Calculated properties

[ωB97M-V//ωB97X-D3(BJ)] gaseous F3NO, name: trifluoramine oxide: F 2p contribution to the orbital occupied by the extra electron at the optimized anion geometry = 74 %, N 2s contribution to the orbital occupied by the extra electron at the optimized anion geometry = 15 %, N 2p contribution to the orbital occupied by the extra electron at the optimized anion geometry = 8 %, r_rms of the extra electron's orbital in the relaxed anion = 1.6 Å
[ωB97M-V//ωB97X-D3(BJ)] gaseous SeF5, name: selenium pentafluoride: F 2p contribution to the orbital occupied by the extra electron at the optimized anion geometry = 65 %, Se 4s contribution to the orbital occupied by the extra electron at the optimized anion geometry = 19 %, Se 4p contribution to the orbital occupied by the extra electron at the optimized anion geometry = 14 %, r_rms of the extra electron's orbital in the relaxed anion = 1.8 Å
[ωB97M-V//ωB97X-D3(BJ)] gaseous IF6, name: iodine hexafluoride: F 2p contribution to the orbital occupied by the extra electron at the optimized anion geometry = 74 %, I 5s contribution to the orbital occupied by the extra electron at the optimized anion geometry = 19 %, I 5p contribution to the orbital occupied by the extra electron at the optimized anion geometry = 5 %, r_rms of the extra electron's orbital in the relaxed anion = 2.0 Å
[ωB97M-V//ωB97X-D3(BJ)] gaseous ClF5, name: chlorine pentafluoride: F 2p contribution to the orbital occupied by the extra electron at the optimized anion geometry = 81 %, Cl 3p contribution to the orbital occupied by the extra electron at the optimized anion geometry = 16 %, r_rms of the extra electron's orbital in the relaxed anion = 1.3 Å